First-principles data

ZrSe2I2, hafnium on the zirconium site in a sheet, Hf doping level: 25% / HSE06 / calculated widest DOS gap near the Fermi level EF 2.202 eV / calculated energy gap between occupied and unoccupied states 2.202 eV
Sc3ZrSn2 (P-4m2), neutral zirconium vacancy defect, supercell size: 24 atoms, reference: pure elements / HSE06 (remark: doubtful: it includes the strain energy of another functional's geometry) / E_form 1.45 eV
CuAlSe2 (P4_2/m), neutral aluminum vacancy defect, 32-atom simulation cell / HSE06 (remark: doubtful: the cell, or its vacuum, may be too small for this result) / calculated widest DOS gap near the Fermi level EF 2.567 eV; vs experimental value: undoped CuAlSe2 (chalcopyrite, I-42d): band gap 2.67 eV (298 K)
GeO2 (Cc), (010) slab, t_film = 13.4 Å / r²SCAN (remark: doubtful: the cells may differ in a second way, such as a distortion that only some of them made, so their differences needn't come from the stated change) / EA 4.85 eV
Ti2Cr2AlC3 (P6_3/mmc) / PBEsol / compression modulus 178 GPa
Hg3Zn2S5 (Cm), neutral mercury-on-zinc antisite defect (site 1 of 2), 30-atom simulation cell / PBEsol / average outward relaxation of the first-neighbor shell around the defect 0.175 Å / displacement d_max of the most displaced host atom 0.176 Å
ScSiGeTaO8 (I-4m2) / vdW-DF2 / enthalpy of formation -2.88 eV per atom
YCuAl2 (C2/m) / r²SCAN / a 9.432 Å / b-axis length 5.445 Å / c 8.940 Å
VW2 (I4/mmm), (001) surface, 9.2 Å film / PBEsol / workfunction 4.38 eV
Ir8Cu (I4/mmm), (110) slab, t_film = 11.4 Å / HSE06 / density of states within about 0.2 eV of the Fermi energy 0.902 states/eV per atom
MgZn2O3 (Amm2), neutral magnesium-on-zinc antisite defect (site 4 of 4), supercell size: 24 atoms, reference: pure elements / LDA (remark: doubtful: it includes the strain energy of another functional's geometry) / E_form -2.64 eV
YbGa (Pm-3m), (110) slab, t_film = 5.0 Å / PBEsol / workfunction 3.04 eV
IrRh5Sn8 (P-1) / PBEsol / calculated bandgap 0.00 eV
NbRhNi4 (F-43m), iron on the rhodium site, 1 out of 4 / PBEsol+DMFT / highest long-lived on-site d-electron moment in the paramagnetic (PM) phase 2.606 μ_B / max. d-shell μ_inst 2.800 μ_B
Zr3C2O (C2/m), (010) slab, t_film = 9.8 Å / BEEF-vdW / calculated bandgap 0.00 eV
HfPdCuGa (F-43m), Mo substituting for Hf, 1 in 8 / r²SCAN / a 6.250 Å / average distance from the impurity site to the 8 nearest atoms 2.657 Å / volumetric strain based on volume per atom -1.038 %
CoNi (P-6m2), (11-20) slab, t_film = 4.9 Å / PBEsol / density of states within about 0.2 eV of the Fermi energy 1.429 states/eV per atom / near-EF spin polarization -76.08 % / maximum spin magnetic moment on a single atom 1.977 μ_B
Sc6TeO12 (R-3) / r²SCAN+D3(BJ)-ATM / enthalpy of formation -3.38 eV per atom
Y6RuRh5 (Cmmm), (010) slab, t_film = 7.2 Å / SOGGA / density of states within about 0.2 eV of the Fermi energy 0.699 states/eV per atom
Zn2SnSiN4 (Pmn2_1), (010) slab, t_film = 11.2 Å / MACE-MPA-0 (machine-learned potential) / surface formation energy 1.00 J m-2
Nb4SnAuC2 (C2/m) / HSE06 / enthalpy of formation -0.60 eV per atom
Ni6AgBi (P4/mmm) / LDA / density of states within about 0.4 eV of the Fermi energy 1.359 states/eV per atom / near-EF spin polarization -16.25 % / maximum spin magnetic moment on a single atom 0.176 μ_B
K2Hg2SO3Cl4 (P2_1/m), indium on the mercury site (next to 2 Cl), 1 out of 4 / PBEsol+D3(BJ) / substitutional energy -0.22 eV
La3RuSn, (010) film, about 7 Å thick (on the ordered crystal's own axes), with Lu for the outermost La / LDA / workfunction 3.26 eV
Zr6PdBi2 (P31m), lead on the bismuth site, 1 out of 6 / HSE06 / density of states within about 0.4 eV of the Fermi energy 0.541 states/eV per atom
BaDy2NiO5 (Immm) / TM / total magnetic moment per atom 1.32 μB per atom
La3Co2Ni4 (C2/m), (010) surface, 4.0 Å film / r²SCAN+rVV10 / workfunction 3.23 eV
Co2CuAl2 (R-3m), neutral aluminum vacancy defect, 35-atom simulation cell / SOGGA11 / density of states within about 0.4 eV of the Fermi energy 1.073 states/eV per atom / near-EF spin polarization -43.16 % / total spin magnetic moment of the cell 14.24 μ_B / maximum spin magnetic moment on a single atom 1.316 μ_B
chalcopyrite AgAlSe2 (I-42d), Pb substituting for Ag, 1 in 10 / HSE06 / calculated widest DOS gap near the Fermi level EF 2.250 eV / calculated energy gap between occupied and unoccupied states 0.000 eV; vs experimental value: undoped AgAlSe2 (chalcopyrite, I-42d): band gap 2.55 eV
VPd (Pnma) / r²SCAN / density of states within about 0.4 eV of the Fermi energy 1.200 states/eV per atom
Sn3SiO8 (Immm) / rigid-ion Morse (force field) / G_VRH 114.5 GPa / E_VRH 294.0 GPa / max. Γ phonon freq. (computed cell) 931.8 cm-1 / enthalpy of mixing ΔH_mix from the P42/mnm end members SiO2 and SnO2 75.82 meV/atom / Voigt-Reuss-Hill Poisson ratio ν_VRH 0.283 / isotropic aggregate VP 7.688 km/s
La3Cu4Al4 (I-42m), zinc on the copper site, 1 out of 12 / PET-OMat-S (machine-learned potential) / substitutional energy -0.05 eV